Calculated properties

[HSE06 hybrid DFT] Mg2LaInSi [I4mm] (remark: doubtful: it includes the strain energy of another functional's geometry): ΔHf = -0.44 eV per atom
[HSE06 hybrid DFT] kiddcreekite Cu6SnWS8: ΔHf = -0.49 eV per atom
[HSE06 hybrid DFT] ordered Mg0.2Cd0.8Te [R3m]: ΔHf = -0.69 eV per atom
[SCAN] CdZn3O4 [P-4m2] (remark: doubtful: it includes the strain energy of another functional's geometry): ΔHf = -1.51 eV per atom
[DFT (PBEsol)] BaAg2HfSe3S [P1]: ΔHf = -1.02 eV per atom
[MS0] CsRb2Au3Sb2 [R-3m]: ΔHf = -0.54 eV per atom
[DFT (PBEsol)] Y3Sc2AlN6 [C2/m]: ΔHf = -1.68 eV per atom
[r2SCAN meta-GGA] Nb2AuB2 [Cmmm]: ΔHf = -0.59 eV per atom
[r²SCAN-L] Pd3CuSn2 [P4/mmm]: ΔHf = -0.26 eV per atom
[DFT (PBEsol)] Mg3NbIr4 [P4/mmm]: ΔHf = -0.44 eV per atom
[vdW-DF3-opt2] La2Pd2SnAs [P-6m2] (remark: doubtful: it includes the strain energy of another functional's geometry): ΔHf = -1.04 eV per atom
[r2SCAN meta-GGA] Cu2InGaTe4 [I-4]: ΔHf = -0.35 eV per atom
[r²SCAN+D3(BJ)] Hg3Te2Cl2 [I213]: ΔHf = -0.55 eV per atom
[MACE-MPA-0 (machine-learned potential)] ZnAl2TiO6 [R3]: ΔHf = -2.81 eV per atom
[DFT (PBEsol)] ZrGaAl [Pmma] (remark: doubtful: it relaxed to a cell whose proportions differ from the given one's by over 8%): ΔHf = -0.48 eV per atom
[r2SCAN meta-GGA] Sc2InSe [R-3m]: ΔHf = -1.15 eV per atom
[r2SCAN meta-GGA] NbSiC2 [P63mc]: ΔHf = 0.03 eV per atom
[PET-OMat-S (machine-learned potential)] Ta2V4N3 [C2/m]: ΔHf = -0.94 eV per atom
[PET-OMat-S (machine-learned potential)] Pt5Al [P-62m]: ΔHf = -0.38 eV per atom
[PET-OMat-S (machine-learned potential)] Mg5CdTe3Se3 [Pmm2]: ΔHf = -0.88 eV per atom
[SCAN] ordered Mg0.5Zn0.5ThN2 [Pmm2] (remark: doubtful: it includes the strain energy of another functional's geometry): ΔHf = -1.26 eV per atom
[vdW-DF-cx] SrAuP [P-6m2] (remark: doubtful: it includes the strain energy of another functional's geometry): ΔHf = -0.94 eV per atom
[HSE06 hybrid DFT] ordered Ta0.5Nb0.5Ru2Ni [I4/mmm]: ΔHf = -0.30 eV per atom
[PBEsol+D3(BJ)] HgPbSe [P3m1] (remark: doubtful: it includes the strain energy of another functional's geometry): ΔHf = -0.19 eV per atom
[DFT-LDA] CaRuCoSi2 [I-4m2]: ΔHf = -0.73 eV per atom
[r2SCAN meta-GGA] LiZnBO3 [P-1]: ΔHf = -2.26 eV per atom
[PET-OMat-S (machine-learned potential)] SnPb3Se2Te2 [Fmm2]: ΔHf = -0.44 eV per atom
[SevenNet-0 (machine-learned potential)] CaLa2AlO [P4/mmm]: ΔHf = -1.38 eV per atom
[HSE06 hybrid DFT] MgPtAs [F-43m]: ΔHf = -0.72 eV per atom
[LAK] L12 Pt3Pb [Pm-3m]: ΔHf = -0.07 eV per atom
[SevenNet-l3i5 (machine-learned potential)] Zn3SeC3 [P-6m2]: ΔHf = 0.50 eV per atom
[N12] Pb3SiGe4 [Amm2]: ΔHf = 0.36 eV per atom